DFT results

clean (110) facet of W, tetrakis(ethylmethylamido)hafnium adsorbed on a full inhibitor layer of butanethiol (bound by BuSH → C4H9* + S* + ½ H2; 2.7 per nm²), 1.48 nm² surface unit cell
functional: rev-vdW-DF2//r2SCAN+rVV10
remark: not checked against measurements; its electronic state is in doubt
molecular adsorption energy (negative if bound): -0.97 eV